Crystal, Symmetry, Theory, Remark, ν_H, Longitudinal sound velocity v_l (polycrystalline) [km s⁻¹], Polycrystalline transverse sound velocity [km s⁻¹], Debye characteristic temperature from elastic data [K]
Hf2ZrN, Cmmm, DFT (PBEsol), -, 0.286, 4.651, 2.546, 327.5
Sr4Ga6O12Te, I-43m, LC-ωPBE, -, 0.367, 5.354, 2.456, 307.6
Na3AgI3Br, Pm-3m, DFT (PBEsol), -, 0.308, 2.925, 1.540, 166.2
La2GdAl3Te6, P1, r2SCAN meta-GGA, -, 0.229, 3.956, 2.345, 251.9
Ti3Cu, Pm-3n, DFT-LDA, -, 0.319, 6.124, 3.159, 432.4
Ta3Pd, Pm-3n, DFT (PBEsol), -, 0.318, 4.670, 2.414, 313.4
ZrV4W, F-43m, DFT (PBEsol), -, 0.429, 5.155, 1.815, 250.1
Ba2LaFeO6, Fm-3m, DFT (PBEsol), not the ground state, 0.326, 5.682, 2.888, 395.8
Hf3ZrN, Pm-3m, DFT (PBEsol), -, 0.268, 4.751, 2.675, 339.4
MgScPtRh, F-43m, r2SCAN meta-GGA, -, 0.366, 4.596, 2.115, 281.3
A15 Nb3Bi, -, PET-OMAD-S (machine-learned potential), -, 0.321, 4.772, 2.450, 307.6
rock-salt ScSb, -, DFT (PBEsol), -, 0.277, 4.649, 2.583, 294.8